L11 AgPd (R-3m, #166)
functional: SevenNet-0 (machine-learned potential)
mean atomic volume: 16.8 Å³ per atom